Calculated properties

formula & case & method & remark & E_seg vs. substitutional solute in bulk Mo (E_seg < 0: segregation favored) [eV] \\
\hline
Au impurity at the bcc-Mo Σ11(332)[1-10] STGB & replacing the most tightly squeezed molybdenum atom, one solute atom for every 0.93 nm² & r²SCAN & this method missed its lab check & 0.25 \\
Ag at the coincidence interface of Mo(110) with N-terminated TiN(111) & substituting on the most open Mo site, one solute atom per 0.98 nm², matched at 14:13 surface cells, rotated by 0.8°, TiN strained by 0.2% and -2.7% & r²SCAN & not checked against measurements; an idealized interface, with no sites tried inside the TiN & -0.45 \\
Zn impurity at the coincidence interface of (110)-oriented Mo and (0001)-oriented Ru & substitutional solute on the most compressed Mo site, one solute atom per 1.05 nm² of interface, 15:16 surface-cell coincidence, in-plane rotation of 24.7°, in-plane strains of 3% and 0.9% in Ru & r²SCAN & not checked against measurements; an idealized interface, with no sites tried inside the Ru & -0.19 \\